1. TaPtSi (P6̄2m): r2SCAN nearest-neighbour Pt–Si distance 2.38 angstrom, nearest-neighbour Ta–Si distance 2.60 angstrom